Simulation summary

Compound & Space group & Case & Method & Remark & Result \\
\hline
tungsten diselenide (WSe$_2$) & - & W knock-on, 2H, atom with 6 Se neighbours, 150-atom supercell, 0 K, lattice constants from r2SCAN+rVV10, PKA direction ≈3° from [10$\bar{1}$0], 65° from the direction to a bonded neighbour, path passing 1.5 Å from the W atom 2.9 Å along it & r2SCAN molecular dynamics & not checked against measurements; from the kinematics of one head-on collision with a free atom & E$_{min}$ of Xe ions to transfer E$_d$ (any surviving defect) 29.2 eV; minimum electron kinetic energy to reach the recoil threshold for any residual lattice damage 1130 keV \\
silicon (Si) & - & N$_{Si}$-C$_{i}$ complex, total magnetic moment 1 μB for q = 0 and 0 μB for q = -1 & DD-r2SCAN & such values missed their lab check & relaxation energy in charge state 0, from the equilibrium geometry of charge state -1 0.17 eV; Huang–Rhys factor in charge state 0, starting from the geometry of charge state -1 5.7; 1D effective phonon energy ħΩ, charge 0, 0/-1 CCD 30 meV; relaxation energy in charge state -1, from the equilibrium geometry of charge state 0 0.15 eV; Huang–Rhys factor in charge state -1, starting from the geometry of charge state 0 4.8; 1D effective phonon energy ħΩ, charge -1, 0/-1 CCD 32 meV \\
7.6×10²⁰ cm⁻³ Tl-doped SiC (polytype 3C, F-43m, C-site dopant fraction 1.56%) & - & periodically repeated neutral dopants, lattice constants fixed at the undoped r2SCAN values, no SOC & LAK on r2SCAN geometries & not checked against measurements & calculated mean position of the second-lowest majority-spin-channel impurity band within the gap with respect to the valence-band top 1.64 eV; calculated bottom of the second-lowest in-gap impurity band in the majority-spin channel, referenced to the valence band maximum 1.47 eV; calculated top edge of the second-lowest spin-majority impurity band in the band gap relative to the valence band maximum 1.82 eV; filling of the second-lowest majority-spin impurity band in the gap 100 %; Tl weight of the second-lowest majority-spin in-gap impurity band 31 %; share of the second-lowest majority-spin intragap impurity band carried by the host atoms adjacent to the Tl dopant 25 % \\
cassiterite (tin dioxide) & - & Mg$_{Sn}$, total magnetic moment 2 μB for q = 0 and 1 μB for q = -1 & HISS + one-dimensional multiphonon theory with HSE06 coupling & other routes probably dominate; such values missed their lab check badly, and real capture can be far faster & electron trapping cross-section at 300 K, direct multiphonon mechanism, trap charge 0 before capture 1.1e-21 cm² \\
chd adsorbed on Rh(111) precovered with 1.9 (EtCp) per nm² & - & 1.57 nm² cell, chd: 1,3-cyclohexadiene & r2SCAN+rVV10//rev-vdW-DF2 & the same calculation in rev-vdW-DF2 missed its lab check on clean surfaces; the slab's lower magnetic state isn't used; the clean surface's cell may differ in width & coverage-induced change in adsorption energy from the clean surface (positive if weaker) 0.45 eV \\
cadmium sulfide (CdS) & P6$_3$mc & wurtzite, uniaxial tension along [0001], all other stress components relaxed & RPBE & not checked against measurements & engineering tensile strain at peak stress 13.1 % \\
In-Ga-Zn oxide (amorphous, 1:4:1 metal atomic ratio) & - & In atom (neighbours O at 2.12, 2.13, 2.18, 2.19, 2.25 and 2.43 Å; nearest metal Ga at 3.33 Å; 4.85 Å from the defect) at an O vacancy holding one H (charge 0; as H on metal; the missing O was bonded to 3 Ga and 1 Zn; nearest metals Ga at 1.7 Å, Ga at 1.9 Å, Ga at 2.5 Å, Zn at 2.7 Å and Ga at 3.6 Å) & LAK on r2SCAN geometries & not checked against measurements; a learned potential made the glass; it may ionize in a larger cell; the isotropic part lacks core polarization; this form is never the stable one in HSE06 & isotropic hyperfine interaction with the indium-115 nucleus 217 MHz; A$_{min}$(¹¹⁵In) (hyperfine principal value of smallest magnitude) 213 MHz; ¹¹⁵In A-tensor principal value (middle by absolute value) 213 MHz; ¹¹⁵In hyperfine coupling tensor principal component (largest in magnitude) 226 MHz \\
cobalt aluminide (CoAl) & Pm$\bar{3}$m & randomly distributed substitutional Co on Al sites, 6% of Al sites or 2.8 defects per 100 total sites, initial magnetic moments parallel & DFT (PBEsol) & - & N(E$_F$) 0.58 states/(eV atom) \\
loss of H⁺ and H$_2$O from [Sc(C$_5$H$_7$O$_2$)(H$_2$O)$_5$]²⁺ to give [Sc(C$_5$H$_7$O$_2$)(OH)(H$_2$O)$_3$]⁺ in aqueous solution & - & ligand, in any protonation state: acetylacetonate & r2SCAN-D4/SMD//B3LYP-D4 with no outer waters and a literature proton hydration energy & the same calculation in ωB97M-V/SMD missed its lab check; the method's mean absolute error on like measurements is 4.0 log units & pKa (25 °C) 1.6 \\
orthorhombic tantalum(V) nitride & - & Au$_{i}$ & r2SCAN with HSE06 band edges & a lower state may be missing; such peaks were too low in GaN & emission peak energy for radiative electron capture in charge state +3 0.72 eV \\
F adatom on Al-terminated NiAl(100) & - & - & r2SCAN+rVV10//rev-vdW-DF2 & the same calculation in rev-vdW-DF2 missed its lab check on binding energies & harmonic Gibbs free energy of adsorption at 10 Pa and 200 °C -4.98 eV; harmonic Gibbs free energy of adsorption at 10 Pa and 300 °C -4.78 eV; harmonic Gibbs free energy of adsorption at 10 Pa and 400 °C -4.57 eV \\
monoclinic zirconia & P2$_1$/c & N$_{O}$-N$_{O}$ complex, charge +1, spin 1/2, on the O site with 3 Zr at a mean 2.09 Å and the O site with 3 Zr at a mean 2.09 Å, about C1 symmetry, nucleus: Zr with 6 O at 2.04 to 2.30 Å and 1 N at 2.22 Å, 3.07 Å from the atom with the most spin & r2SCAN on HSE06 geometries & the isotropic part lacks core polarization; in a test radical the isotropic part was over 25% off the all-electron value & axial hyperfine parameter b of ⁹¹Zr (defined by A∥ = a + 2b) -7.03 MHz \\